Calculated properties

- Ce2Te7O17Cl2 (P2/c, No. 13): DFT-r2SCAN electric field gradient Vzz at Ce 14.4 ×10²¹ V/m², asymmetry parameter η of the Ce EFG tensor 0.62, electric field gradient Vzz at Cl 3.20 ×10²¹ V/m², asymmetry parameter η of the Cl EFG tensor 0.78, abs(CQ) for Cl 6.32 MHz, highest NQR transition frequency for Cl 3.47 MHz
- Ba3HfNb4O15 (P4bm, No. 100): DFT-r2SCAN electric field gradient Vzz at Hf -26.0 ×10²¹ V/m², asymmetry parameter η of the Hf EFG tensor 0.66, abs(CQ) for Hf 2121 MHz, highest NQR transition frequency for Hf 433 MHz, electric field gradient Vzz at Nb -8.49 ×10²¹ V/m², asymmetry parameter η of the Nb EFG tensor 0.06